Hg3ZnS4 (Amm2), on the lattice of Hg3ZnSe4 | HSE06 hybrid DFT | computed electronic band gap: 0.63 eV
CdSnN2 (I4_1/amd, no. 141) | PET-OMat-S (machine-learned potential) | bulk modulus B: 131 GPa
TlInCl6 (C2, no. 5), -3.6% biaxial strain parallel to (001), zero out-of-plane strain | r²SCAN+D3(BJ) | E_strained − E_unstrained: 14.46 meV per atom | direction-averaged in-plane stress σ_ip (positive for tension): -2.342 GPa
Fe4C2AsSe (P-6m2, no. 187) | r2SCAN meta-GGA | formation energy: 0.32 eV/atom